{"compound": "LiCuCl2", "space_group": "P4/mmm", "method": "DFT (PBEsol)", "m_e* [m0]": 0.29}
{"compound": "ilmenite-type MnNiO3", "space_group": "R-3", "method": "DFT (PBEsol)", "m_e* [m0]": 2.78}
{"compound": "Ga7AlN8", "space_group": "Cm", "method": "GLLB-SC", "m_e* [m0]": 0.20}
{"compound": "CsSnClI2", "space_group": "Pmmm", "method": "RPBE+D3", "m_e* [m0]": 0.73}
{"compound": "KNbSe3", "space_group": "R3m", "method": "DFT (r2SCAN)", "m_e* [m0]": 0.42}
{"compound": "LuYAl2O6", "space_group": "Imm2", "method": "AM05", "m_e* [m0]": 0.78}
{"compound": "KInP2S7", "space_group": "C2", "method": "RPBE+D3", "remark": "doubtful", "m_e* [m0]": 1.48}
{"compound": "K2GeAs2", "space_group": "Ibam", "method": "DFT (PBE)", "m_e* [m0]": 1.11}
{"compound": "GaAl6N7", "space_group": "R3m", "system": "at a pressure of 20 GPa", "method": "DFT (PBEsol)", "m_e* [m0]": 0.38}
{"compound": "Pb2SeTe", "system": "2D sheet", "method": "rev-vdW-DF2", "m_e* [m0]": 0.15}
{"compound": "Zr2Sn3S5Se5", "space_group": "P3m1", "method": "rev-vdW-DF2", "m_e* [m0]": 0.61}
{"compound": "K2NaAsCl6", "space_group": "Fm-3m", "system": "at 4 GPa", "method": "DFT (r2SCAN)", "m_e* [m0]": 0.53}
{"compound": "KLaZr2O6", "space_group": "I-42m", "system": "biaxial ε_∥ = +0.8%, (001) plane", "method": "DFT (PBE)", "m_e* [m0]": 1.71}
{"compound": "K2TeOF4", "space_group": "Cmcm", "system": "at a pressure of 1.5 GPa", "method": "PBE+D3", "m_e* [m0]": 1.86}
{"compound": "MgSn2O3", "space_group": "P3m1", "method": "RPBE", "remark": "doubtful: the gap is so narrow that the bands may be inverted", "m_e* [m0]": 0.47}
{"compound": "Ba2SrSn3O9", "space_group": "P4/mmm", "method": "DFT (PBE)", "m_e* [m0]": 0.14}